CrIr2Rh in P4/mmm, no. 123 was studied in DFT (r2SCAN), where its net spin moment equals 0.37 Bohr magnetons per atom.
GaAl4N5 in I4/m was studied in hybrid DFT (HSE06), where its a-axis length equals 6.439 Å, its c lattice constant equals 4.068 Å, its density ρ equals 4.878 g/cc, its ⟨dNN⟩ equals 2.008 Å, its min. Al–1NN distance equals 2.001 Å and its distance from aluminum to the furthest atom in its first coordination sphere equals 2.044 Å.
Mg3MoN4 in C2/m, no. 12 was studied in HSEsol, where its computed Eg equals 2.85 eV.
Li2MgI4 in P-1, no. 2 was studied in DFT (r2SCAN) (remark: doubtful), where its directional harmonic mean hole mass ⟨1/mh*⟩⁻¹ equals 1.155 mₑ.
Within BEEF-vdW, CrB-type YGe in Cmcm, no. 63 is found to have an electronic density of states near the Fermi level (within about 0.2 eV) of 0.519 states/eV per atom and an average vF of 4.633 10⁵ m/s.
Mg3ZnPb2S4Se2 in P1, no. 1 (-0.75% biaxial strain in the (001) plane) was studied in DFT (r2SCAN), where its directional harmonic mean hole mass ⟨1/mh*⟩⁻¹ equals 1.507 mₑ, its strain-induced change in total energy equals 0.509 meV atom⁻¹ and its half-trace of the in-plane stress tensor (compression negative) equals -0.376 GPa.
TiMoSn2S8 in P2/m, no. 10 was studied in BEEF-vdW (remark: doubtful: it includes the strain energy of another functional's geometry), where its heat of formation equals -0.61 eV atom⁻¹.
Sc2Ga4AlInO12 in C2, no. 5 (+2% uniaxial strain along [100], other dimensions held) was studied in PET-OMat-S (machine-learned potential), where its strain-induced change in total energy equals 3.120 meV atom⁻¹ and its applied uniaxial stress (σ > 0 for tension) equals 4.239 GPa.